Computed values

[rVV10] ZrTi5N6 (No. 164): N(E) within ~0.4 eV of EF = 0.410 states/eV per atom